Computed values

Cu at the Σ5 (210)[001] symmetric tilt grain boundary in bcc W, one solute atom per 0.90 nm²
functional: DFT (PBEsol)
remark: the same calculation in r2SCAN missed its lab check
E_seg,min (from a bulk W substitutional site, negative if bound): -1.57 eV